Calculated properties

crystal, symmetry, case, theory, remark, result
beta-silicon nitride, -, "titanium dopant on a silicon site (Ti_{Si}), charge -1, spin 1/2, about Cs symmetry, nucleus: Ti with 4 N at 1.93 to 1.99 Å, part of the defect and with the most spin", DD-PBE0 on HSE06 geometries, "transition-metal guests' couplings missed their lab check; the orbital term is left out, and may be large", A_dip(⁴⁷Ti) (A∥ = A_iso + 2A_dip) -15.3 MHz
bixbyite indium(III) oxide, Ia-3, "In vacancy, S6-symmetric In site, charge -3, no free-carrier scattering, 1e20 defects/cm³", r2SCAN + T-matrix and Boltzmann transport, this method missed its lab check on dopants that give free carriers; the defect's scattering is probably a little low; a lower structure may have been missed; this charge state may not be the stable one, lattice thermal conductivity κL at 200 K 13.2 W/m-K; lattice thermal conductivity κL at 400 K 7.30 W/m-K; lattice thermal conductivity κL at 600 K 5.28 W/m-K
the gas-phase reaction In(CF3)3 → In(CF3)2 + CF3, -, -, PBE0-D3(BJ), not checked against measurements, "bond dissociation energy at 298 K (as an enthalpy) 221.6 kJ/mol; reaction entropy change at 298 K, 1 bar 168 J/(mol K)"
gas-phase dissociative ionization e⁻ + MoCp(OH)2 → MoCp(OH) + OH⁺ + 2 e⁻, -, -, B2GP-PLYP-D3(BJ)//ωB97X-D3(BJ), not checked against measurements; a ground state's spin is unsure, 0 K thermochemical limit for the reaction 16.56 eV
amorphous MoO3 with 4.1 OH per nm² (a model of molybdenum's native oxide), -, "reaction O-H* + HfCp2Cl2 → O-Hf(C5H5)2Cl* + HCl (HfCp2Cl2 = dichlorobis(cyclopentadienyl)hafnium), 1.46 nm² cell, gas at 10 Pa", transition-state theory on r2SCAN+rVV10, "this method missed its lab check on sticking probabilities; from a constrained structure, not a true saddle; one patch of a glass that a learned potential made; with estimated vibrations", "log10 of the net rate per site in s⁻¹ at 150 °C, ignoring competing reactions 4.1; log10 of the net rate per site in s⁻¹ at 250 °C, ignoring competing reactions 4.1; log10 of the net rate per site in s⁻¹ at 350 °C, ignoring competing reactions 4.0; log10 of the net rate per site in s⁻¹ at 450 °C, ignoring competing reactions 4.0"
amorphous In-Ga-Zn-O (In:Ga:Zn = 10:1:1), -, "In atom (bonded to 5 O at 2.06 to 2.21 Å) (the highest in coupling of 3 such), defect-free, quenched sample 1", r2SCAN with semicore states, "such values missed their lab check, which had only other elements; a learned potential made the glass; the sign means little, as η is near 1", ¹¹⁵In quadrupolar coupling constant C_Q -272 MHz
amorphous Al2O3 with 7.2 OH per nm², -, "reaction [C2H3O2]* + Mo(cht)(CO)3 → [C2H3O2]Mo(cht)(CO)2* + CO (Mo(cht)(CO)3 = tricarbonyl(cycloheptatriene)molybdenum) at a full inhibitor layer of acetic acid (bound by AcOH + OH* → C2H3O2* + H2O; 5.4 per nm²), 1.11 nm² cell, gas at 10 Pa", transition-state theory on r2SCAN+rVV10, not checked against measurements; an unconfirmed saddle; one patch of a glass that a learned potential made; the reference layer relaxed to a lower form; the slab has a lower form; with estimated vibrations, "log10 of the net rate per site in s⁻¹ at 150 °C, ignoring competing reactions -13.1; log10 of the net rate per site in s⁻¹ at 250 °C, ignoring competing reactions -10.8; log10 of the net rate per site in s⁻¹ at 350 °C, ignoring competing reactions -9.1"
clean surface of amorphous HfO2, -, "reaction Hf* + CF3COOH(g) → Hf(CF3COO)* + H* (on O) at a top Hf atom (originally bonded to 5 O), 1.19 nm² cell", rev-vdW-DF2//r2SCAN+rVV10, not checked against measurements; one patch of a glass that a learned potential made, ligand uptake energy (negative = exothermic) -2.60 eV
the gas-phase dissociation Sn(tBu)(NMe2)⁻ → Sn(tBu) + NMe2⁻, -, -, ωB97M-V//ωB97X-D3(BJ), not checked against measurements, dissociation energy D_0 2.80 eV
O3 on pristine TiN(111) with an outermost Ti layer, -, "coverage 1.08 per nm², reacted: split into 3 × O (on Ti), 2 O-O bonds opened", vdW-DF2, the same calculation in r2SCAN+rVV10 missed its lab check, adsorption energy of the reacted state relative to the gas-phase molecule (negative if exothermic) -18.82 eV
H-terminated Si(100)-(2×1) (one H per dimer atom), -, "etch step (*Si)2(*SiH)SiF + HF(g) → (*Si)2SiF2 + *SiH2 (HF breaking the Si-Si dimer bond; doped with P; P in place of a subsurface Si, two bonds from the site), 1.18 nm² cell", r2SCAN+rVV10, "a state is metallic, and so sensitive to the k-mesh", outward dipole moment of the cell at the TS relative to the unreacted surface 0.08 e Å; net charge on the reacting F atom at the transition state from Hirshfeld population analysis -0.09 e; net charge on the reacting H atom at the transition state from Hirshfeld population analysis 0.10 e
"loss of one Cl atom from adsorbed CoCl2 to the Al/Co-terminated CoAl(110) surface, leaving CoCl* and Cl*", -, -, optB88-vdW//rev-vdW-DF2, this method puts whole depositions too far uphill; the program warned about an electronic state, "reaction energy relative to isolated adsorbed species, without coadsorbate interactions -0.54 eV"
"Mo(NMe2)4 adsorbed on W(110), with half a layer of O in threefold hollows (2×1)", -, "coverage 0.88 per nm², intact", r2SCAN+rVV10, -, surface deformation energy 0.90 eV; molecular deformation energy on adsorption 3.01 eV; adsorbate-surface interaction energy relative to the deformed fragments -6.38 eV; non-local van der Waals contribution to the adsorption energy -1.44 eV
ClF3 on the bare MgO(100) surface, -, "coverage 0.71 per nm², intact", rev-vdW-DF2//r2SCAN+rVV10, "not checked against measurements; at best metastable, as a reacted form is lower in r2SCAN+rVV10", binding energy to the surface (negative if bound) -1.82 eV
gaseous CuCl(OH), -, name: chloro(hydroxo)copper, CCSD(T)//ωB97X-D3(BJ), not checked against measurements, vertical ionization energy 10.81 eV; vertical electron affinity 3.47 eV; adiabatic electron affinity Eea 3.52 eV; anion VDE 3.76 eV
gas-phase reaction AlMe2(NEtMe) → AlMe2(NHMe) + C2H4, -, -, ωB97M-V//PBE0-D3(BJ), not checked against measurements, ΔH_298K for the reaction 75.3 kJ/mol; Gibbs free energy of reaction at 298 K and 1 bar 26 kJ/mol; Gibbs free energy of reaction at 500 K and 1 bar -10 kJ/mol; Gibbs free energy of reaction at 700 K and 1 bar -45 kJ/mol